DFT results

r²SCAN gives YBe2Si2 (I4/mmm, tetragonal) (nonmagnetic calculation) a ρ of 3.67 g cm⁻³, a cohesive energy of 4.55 eV atom⁻¹ and a DOS(E_F) of 0.33 per eV per atom.
PBE gives Ti5Sb2S3 (R-3m, rhombohedral) a ρ of 5.54 g cm⁻³, an energy above the lowest-energy combination of other phases of 101 meV/atom, a cohesive energy of 5.09 eV atom⁻¹ and a DOS(E_F) of 0.74 per eV per atom.
r²SCAN predicts that PbHfO3 (R3c, rhombohedral) has a ρ of 10.11 g cm⁻³, an energy above the lowest-energy combination of other phases of 18 meV/atom and a cohesive energy of 6.30 eV atom⁻¹.
r2SCAN+rVV10 gives BiSn4AsTe4 (R-3m, rhombohedral) a ρ of 6.87 g cm⁻³, an energy above the lowest-energy combination of other phases of 22 meV/atom, a cohesive energy of 3.16 eV atom⁻¹ and a DOS(E_F) of 0.04 per eV per atom.
r²SCAN predicts that K3NdIr2O9 (P63/mmc) has a ρ of 5.64 g cm⁻³.
r²SCAN predicts that BeMnN2 (I-42d, tetragonal) has a ρ of 4.21 g cm⁻³, an energy above the lowest-energy combination of other phases of 199 meV/atom, a cohesive energy of 4.76 eV atom⁻¹ and a DOS(E_F) of 0.31 per eV per atom.
r2SCAN+rVV10 predicts that TiTa2NbS2 (P4mm, tetragonal) has a ρ of 9.31 g cm⁻³, an energy above the lowest-energy combination of other phases of 39 meV/atom, a cohesive energy of 6.68 eV atom⁻¹ and a DOS(E_F) of 0.39 per eV per atom.
LDA gives ScNiP (P63/mmc, hexagonal) a ρ of 5.33 g cm⁻³ and a DOS(E_F) of 0.47 per eV per atom.
r2SCAN+U gives RbFeF3 (Cmmm, orthorhombic) a ρ of 4.54 g cm⁻³ and an energy above the lowest-energy combination of other phases of 6 meV/atom.
r2SCAN+U predicts that Ni3TeO6 (P-1) has a ρ of 6.03 g cm⁻³.
r²SCAN gives NaCrF3 (Pnma) a ρ of 3.47 g cm⁻³, an energy above the lowest-energy combination of other phases of 84 meV/atom and a cohesive energy of 4.25 eV atom⁻¹.
PBE predicts that CsNa2Bi3F12 (P3) has a ρ of 5.98 g cm⁻³, an energy above the lowest-energy combination of other phases of 39 meV/atom and a cohesive energy of 3.88 eV atom⁻¹.
When SrMoO3 (cubic perovskite, Pm-3m) is measured, the density is 6.127 g/cm³ (theoretical density). r2SCAN+U predicts that SrMoO3 (C2/m) has a ρ of 5.99 g cm⁻³ and an energy above the lowest-energy combination of other phases of 8 meV/atom.
Experimentally, Rb2TiCl6 (Fm-3m) has a density of 2.92 g/cm³ (298 K). r2SCAN+rVV10 predicts that K2PtCl6-type Rb2TiCl6 has a ρ of 3.00 g cm⁻³, an energy above the lowest-energy combination of other phases of -123 meV/atom and a cohesive energy of 3.80 eV atom⁻¹.
r2SCAN+U gives CoB2O4 (I-4, tetragonal) a ρ of 4.09 g cm⁻³.
r2SCAN+rVV10 gives K2SnS2 (P21/m, monoclinic) a ρ of 2.51 g cm⁻³, an energy above the lowest-energy combination of other phases of 136 meV/atom and a cohesive energy of 3.29 eV atom⁻¹.
PBE gives LiScSi2O6 pyroxene (C2/c, monoclinic) a ρ of 2.97 g cm⁻³, an energy above the lowest-energy combination of other phases of 1 meV/atom and a cohesive energy of 6.27 eV atom⁻¹.
r²SCAN gives LiYZnBi2 (P3m1, trigonal) a ρ of 7.24 g cm⁻³ and a cohesive energy of 2.93 eV atom⁻¹.
r2SCAN+U gives La4Cr3O6I6 (Pm) a ρ of 5.45 g cm⁻³.
PBE predicts that Ti2CuBe3 (R-3m, rhombohedral) has a ρ of 4.41 g cm⁻³, an energy above the lowest-energy combination of other phases of 17 meV/atom, a cohesive energy of 4.40 eV atom⁻¹ and a DOS(E_F) of 0.48 per eV per atom.
PBEsol gives Lu4AgCu3O12 (Pm, monoclinic) a ρ of 8.43 g cm⁻³.
r²SCAN predicts that BaMn2P2 (P-3m1, trigonal) has a ρ of 4.48 g cm⁻³, an energy above the lowest-energy combination of other phases of 107 meV/atom and a cohesive energy of 4.00 eV atom⁻¹.
r²SCAN predicts that NaCuSe (P63/mmc, hexagonal) has a ρ of 4.60 g cm⁻³, an energy above the lowest-energy combination of other phases of 25 meV/atom and a cohesive energy of 3.23 eV atom⁻¹.
PBE gives CeSiO4 (I41/amd) a ρ of 4.94 g cm⁻³, an energy above the lowest-energy combination of other phases of 31 meV/atom and a cohesive energy of 6.65 eV atom⁻¹.
PBE predicts that TiNb2InB4 (P-6m2, hexagonal) has a ρ of 6.95 g cm⁻³, an energy above the lowest-energy combination of other phases of 63 meV/atom, a cohesive energy of 6.56 eV atom⁻¹ and a DOS(E_F) of 0.28 per eV per atom.
r2SCAN+U predicts that VICl2 (P-1) has a ρ of 3.43 g cm⁻³.
PBE gives HoTiTa3C5 (R3m, rhombohedral) (nonmagnetic calculation) a ρ of 11.56 g cm⁻³ and a DOS(E_F) of 0.27 per eV per atom.
r²SCAN gives CdIr2O6 (P-31m, trigonal) a ρ of 8.90 g cm⁻³, an energy above the lowest-energy combination of other phases of 64 meV/atom and a cohesive energy of 4.49 eV atom⁻¹.
r²SCAN gives DyRhTe (F-43m, cubic) a ρ of 9.56 g cm⁻³ and an energy above the lowest-energy combination of other phases of -54 meV/atom.
r2SCAN+rVV10 gives PdICl (P21/c, monoclinic) a ρ of 5.46 g cm⁻³, an energy above the lowest-energy combination of other phases of 3 meV/atom and a cohesive energy of 2.89 eV atom⁻¹.
r²SCAN predicts that CeAc3O6 (P3m1, trigonal) has a ρ of 8.61 g cm⁻³, an energy above the lowest-energy combination of other phases of 20 meV/atom and a cohesive energy of 6.75 eV atom⁻¹.
r²SCAN gives TiRhPd2 (P4/mmm, tetragonal) a ρ of 10.44 g cm⁻³, an energy above the lowest-energy combination of other phases of 36 meV/atom, a cohesive energy of 5.21 eV atom⁻¹ and a DOS(E_F) of 0.84 per eV per atom.